{"formula": "MgCd3HgSe5", "sg": "R3m", "xc": "PET-OMat-S+D3(BJ) (machine-learned potential)", "K0 [GPa]": 49}
{"formula": "Na3PSe3S", "sg": "R3m", "xc": "PBEsol", "K0 [GPa]": 23}
{"formula": "RuSbAs", "sg": "Pmn21", "xc": "PBEsol", "K0 [GPa]": 147}
{"formula": "La4PAsSb2", "sg": "P2/m", "xc": "HSE06", "K0 [GPa]": 64}